DFT results

CdZn2O3 [Cm] was studied in r2SCAN, where its cell parameter a equals 12.33 Å, its b-axis length equals 3.338 Å, its c equals 7.954 Å, its ρ equals 6.083 g/cm^3, its nearest-neighbor distance averaged over all atoms equals 2.005 Å and its cell angle beta (conventional cell) equals 103.8 deg.